Simulation summary

ordered Zr0.5Hf0.5O2 (space group R-3m, no. 166) by r2SCAN => density ρ 8.541 g/cm^3, mean nearest-neighbour (NN) spacing 2.183 Å, cell parameter a 3.580 Å, c-axis lattice parameter 17.54 Å, mean distance d_avg of the 8 nearest atoms from the Hf site 2.184 Å
YLuTi2O7 (space group C2, no. 5) by r2SCAN (remark: doubtful) => average electron effective mass 2.87 m_e
Lu3S4 (space group I-43d, no. 220) by TM (remark: doubtful: it includes the strain energy of another functional's geometry) => formation energy per atom -2.00 eV atom⁻¹
Nb2Co3Si (space group P63/mmc, no. 194) by r2SCAN => formation energy per atom -0.37 eV atom⁻¹
KCoGaF6 (space group P312, no. 149) by PET-OMat-S (machine-learned potential) => bulk elastic modulus 36 GPa
C3H5N9 (space group P-1, no. 2), ε_biax = +3% in the (001) plane, all other strains zero by r2SCAN+D3(BJ) => elastic strain energy 2.715 meV atom⁻¹, half-trace of the in-plane stress tensor (compression negative) 1.373 GPa
ScV2 (space group P6/mmm, no. 191), (0001) biaxial strain, ε = +3% by rSCAN => electronic density of states near the Fermi level (within about 0.2 eV) 0.810 states/eV per atom, average band velocity magnitude at EF 3.179 10⁵ m/s, elastic strain energy 22.92 meV atom⁻¹, half-trace of the in-plane stress tensor (compression negative) 7.160 GPa
TaTi2S2Se4 (space group Cm, no. 8), keeping the TaSn2S2Se4 lattice by r2SCAN => magnetic moment 0.11 Bohr magnetons per atom
rhombohedral double perovskite Ba2BiSbO6, (0001) biaxial strain, ε = +1% by r2SCAN => calculated minimum direct energy gap 3.220 eV
W2AlInS8 (space group C2/m, no. 12), C2/m-type order, 100% pairs of dissimilar atoms by B1WC => calculated bandgap energy 0.95 eV
RuF2I2 (space group Cmmm, no. 65) by PBEsol (remark: not the ground state) => magnetic moment 0.04 Bohr magnetons per atom
CdPtSn (space group F-43m, no. 216), keeping the MgPtSn lattice by AM05 => electronic density of states near the Fermi level (within about 0.2 eV) 0.386 states/eV per atom, average band velocity magnitude at EF 10.87 10⁵ m/s
RbLaO2 (space group R-3m, no. 166) by evGW@r2SCAN => calculated bandgap energy 5.64 eV
Zr2MnIr2NiAl2 (space group P-4m2, no. 115) by r2SCAN => volume 15.0 Å^3/atom
BaLuCr2O6 (space group P1) by r2SCAN => magnetic moment 0.50 Bohr magnetons per atom
Al2Ga2PAs3 (space group F-43m) by revTPSS => calculated bandgap energy 1.29 eV